Simulation summary

[revTPSS] AlGa3N2SbP (Cm) (remark: doubtful: it includes the strain energy of another functional's geometry): ΔH_mix relative to Ga3AlN2P2 (Cmm2) and Ga3AlN2Sb2 (Cmm2) = 76.94 meV per atom